r2SCAN meta-GGA predicts that Zr5As4 [P63/mcm] has a density of electronic states g(E) within roughly 0.4 eV on either side of the Fermi level of 0.525 states/eV per atom.
r2SCAN meta-GGA gives InGaB2Sb4 [P1] a density of electronic states g(E) within roughly 0.4 eV on either side of the Fermi level of 0.069 states/eV per atom.
HSE06 hybrid DFT gives TaNbCo4 [P-3m1] (P-3m1 order with 62% unlike pairs) a density of electronic states g(E) within roughly 0.4 eV on either side of the Fermi level of 0.495 states/eV per atom, a DOS spin polarization near E$_F$ of -1.13 % and a maximum spin magnetic moment on a single atom of 2.171 Bohr magnetons.
optPBE-vdW gives Pt$_2$ZrSi$_3$ [I4/mmm] a density of electronic states g(E) within roughly 0.4 eV on either side of the Fermi level of 0.352 states/eV per atom.